crystal & space group & system & measured & functional & remark & static dielectric constant ε$_{0}$ \\
\hline
BaSrO$_{4}$ & Cmmm & biaxially strained by +1% in the (100) plane, cell otherwise fixed & - & PBEsol & doubtful: two programs disagree under PBEsol & 25.1 \\
10H-ZnS & - & (0001)-plane biaxial strain: -1.6% & unstrained ZnS (ZnS type): static permittivity = 8.3 & PBEsol & - & 8.8 \\
CsKClI & R3m & - & - & PBEsol & - & 5.9 \\
Mg$_{2}$AgGaTe$_{4}$ & I$\bar{4}$2m & - & - & PBEsol & doubtful & 10.2 \\
K2NiF4-type Ca$_{2}$SiO$_{4}$ & I4/mmm & uniaxially strained by +2.4% along [110], zero transverse strain & - & r2SCAN & - & 16.8 \\
ordered Ba$_{0.5}$Ca$_{0.5}$O & P6$_3$/mmc & - & - & r2SCAN & - & 18.1 \\
Ca$_{2}$InPN$_{4}$ & Pmn2$_{1}$ & - & - & r2SCAN & doubtful & 11.2 \\
RbCa$_{2}$TaO$_{5}$ & Immm & - & - & PBEsol & - & 22.2 \\
B$_{4}$PAsSb$_{2}$ & R3m & - & - & PBEsol & doubtful & 11.1 \\
Ra$_{2}$LaPO$_{6}$ & Fm$\bar{3}$m & - & - & SOGGA & - & 21.0 \\
Sr$_{4}$GeSe$_{5}$ & I4 & - & - & PBEsol & - & 29.3 \\
Rb$_{2}$Li$_{2}$ZrTe$_{4}$ & C222 & - & - & PBEsol & - & 9.4 \\